r2SCAN meta-GGA gives antimony diffusion by exchange with a vacancy in trigonal Ta2C (space group P-3m1, no. 164) (substituting for Ta, as a complex with a vacant Ta site) a μ(Sb) in the lowest-energy state of 0 μB, a relaxation volume Ω_rel of the lowest-energy state of 1.7 Å^3, a shortest Sb–Ta interatomic distance in the most stable configuration of 2.74 Å and a shortest Sb–C interatomic distance in the most stable configuration of 3.00 Å.